Simulation summary

[HSE06 hybrid DFT] wurtzite AlN (space group P63mc), Y on Al's site next to a vacancy of Al, net spin 2 μB at charge +1 and 3 μB at charge 0, in a metastable form at charge 0 (remark: the same atoms are lower as another defect; a lower electronic state was found): (+1/0) thermodynamic transition level above the valence band edge = 3.33 eV, (+1/0) thermodynamic transition level below the conduction band edge = 2.27 eV
[DD-RSH-CAM] AlSb, Na replacing Al (remark: spin-orbit coupling matters here, and is left out; may be too deep): (0/-1) thermodynamic transition level above the valence band edge = 0.44 eV, (0/-1) thermodynamic transition level below the conduction band edge = 1.36 eV, (-1/-2) thermodynamic transition level above the valence band edge = 0.81 eV, (-1/-2) thermodynamic transition level below the conduction band edge = 0.98 eV
[dielectric-dependent range-separated hybrid r2SCAN] vacancy on an inner site of S in free-standing monolayer TiS3 (remark: a charge is only barely stable; such values missed their lab check): (+2/+1) thermodynamic transition level above the valence band edge = 0.02 eV, (+2/+1) thermodynamic transition level below the conduction band edge = 1.49 eV, ε(+2/+1) − E_vac = -6.01 eV
[DD-RSH-CAM] rhombohedral Bi2Te3 (space group R-3m), interstitial H (remark: a lower state may be missing; spin-orbit coupling matters here, and is left out; this method missed its lab check): (+1/-1) thermodynamic transition level above the valence band edge = 0.54 eV, (+1/-1) thermodynamic transition level below the conduction band edge = 0.16 eV
[r2SCAN+rVV10+SOC] F substitutional at the S site of freestanding single-layer GaS (remark: such values missed their lab check): (+1/0) thermodynamic transition level above the valence band edge = 1.47 eV, (+1/0) thermodynamic transition level below the conduction band edge = 1.34 eV, ε(+1/0) − E_vac = -5.03 eV, (0/-1) thermodynamic transition level above the valence band edge = 1.96 eV, (0/-1) thermodynamic transition level below the conduction band edge = 0.84 eV, ε(0/-1) − E_vac = -4.53 eV
[rev-vdW-DF2] Se on Mo's site in free-standing monolayer MoSSe (Janus 2H) (remark: such values missed their lab check): (-1/-2) thermodynamic transition level above the valence band edge = 2.14 eV, (-1/-2) thermodynamic transition level below the conduction band edge = -0.53 eV, ε(-1/-2) − E_vac = -3.72 eV
[r2SCAN with HSE06 band edges] polar orthorhombic HfO2 (space group Pca21), interstitial Pd (remark: a lower state may be missing; less sure for a partly filled d or f shell; the host's gap may be too narrow): (+2/+1) thermodynamic transition level above the valence band edge = 2.47 eV, (+2/+1) thermodynamic transition level below the conduction band edge = 3.61 eV, (+1/0) thermodynamic transition level above the valence band edge = 2.79 eV, (+1/0) thermodynamic transition level below the conduction band edge = 3.29 eV, (0/-2) thermodynamic transition level above the valence band edge = 4.65 eV, (0/-2) thermodynamic transition level below the conduction band edge = 1.43 eV
[r2SCAN with HSE06 band edges] alpha-Si3N4 (space group P31c), interstitial Al (remark: a lower state may be missing; the host's gap may be too narrow): (-2/-3) thermodynamic transition level above the valence band edge = 5.02 eV, (-2/-3) thermodynamic transition level below the conduction band edge = 1.11 eV
[DD-r2SCAN] zinc-blende SiGe, pair made of B replacing Ge and a Si vacancy, ordered-alloy cell, N↑ − N↓ equivalent to 0 μB with defect charge +1 and 1 μB with defect charge 0: (+1/0) thermodynamic transition level above the valence band edge = 0.09 eV, (+1/0) thermodynamic transition level below the conduction band edge = 1.00 eV
[HSE06 hybrid DFT] GaP, As replacing Ga: (+2/+1) thermodynamic transition level above the valence band edge = 0.72 eV, (+2/+1) thermodynamic transition level below the conduction band edge = 1.54 eV, (+1/0) thermodynamic transition level above the valence band edge = 1.13 eV, (+1/0) thermodynamic transition level below the conduction band edge = 1.13 eV
[r2SCAN with HSE06 band edges] wurtzite BeO (space group P63mc), Si on Be's site (remark: an unsure finite-size correction; a charge may not be stable; the host's gap may be too narrow): (-2/-3) thermodynamic transition level above the valence band edge = 8.56 eV, (-2/-3) thermodynamic transition level below the conduction band edge = 1.01 eV
[rev-vdW-DF2] Sb adatom on freestanding monolayer 1T-SnS2 (remark: depends on the cell's size; a carrier spreads over the cell; such values missed their lab check): (+1/0) thermodynamic transition level above the valence band edge = 1.08 eV, (+1/0) thermodynamic transition level below the conduction band edge = 0.41 eV, ε(+1/0) − E_vac = -5.87 eV